DFT results

[HSE06] Sr₂La₂Mg₂TaSbO₁₂ in P1, No. 1: formation energy per atom = -2.95 eV/atom
[r2SCAN] Mg₁₁Cd₆Zn₁₂GeSe₃₀ in P1, No. 1, (010) slab: surface energy = 0.41 J m⁻²
[r2SCAN] Zr2Nb3AlGeSi2 in P41, (110) surface (remark: on (110), next to Nb and Zr): Ea(CH₄* dissociation, r2SCAN) = 0.38 eV, dissociative adsorption barrier of gas-phase CH₄ (r2SCAN) = 0.09 eV, transition-state energy ETS for dissociative adsorption of CH₄ (r²SCAN) = 0.09 eV
[HSE06] magnesium tin oxide (MgSnO₃) in Pnma, No. 62: calculated direct band gap = 4.09 eV, crystal density = 5.81 g/cm^3, E_compound − E_competing phases = 82 meV atom⁻¹
[r2SCAN+rVV10] scandium bismuth oxide (Sc₂BiO) in P4/nmm, No. 129: net magnetization = 0.00 μB/atom
[HSEsol] In₃₂Sn₇SeS₃₂ in R3, No. 146: formation energy per atom = -0.58 eV/atom
[r2SCAN+D4] c-BN: formation energy per atom = -1.37 eV/atom [experimental value: formation enthalpy = -266.8 kJ/mol, or -1.383 eV/atom (cubic (c-BN), 298 K, fluorine combustion calorimetry)]
[r2SCAN+rVV10] calcium gallium nitride (CaGaN) in P4/nmm, No. 129: formation energy per atom = -0.91 eV/atom
[r2SCAN+rVV10] Ta₂MoBSb in Cmcm, No. 63: crystal density = 11.28 g/cm^3, E_compound − E_competing phases = 229 meV atom⁻¹, E_coh = 6.57 eV/atom, density of states at the Fermi energy = 0.30 per eV per atom
[PBEsol] PtGe3O8 in P-421m: shear modulus = 114 GPa, elastic modulus = 296 GPa
[LDA] nickel tin germanide (Ni₃SnGe₂) in P6/mmm, No. 191: formation energy per atom = -0.31 eV/atom
[PBEsol] BaSc7Sb4S4 in Pmmm: compression modulus = 78 GPa